Computed values

Crystal, Symmetry, System, Functional, Substitution energy [eV]
BeZnO2, "I-42d, tetragonal", "Bi atom occupying a Zn lattice site, substituted fraction x = 1/8", SevenNet-l3i5+D3(BJ) (machine-learned potential), 3.37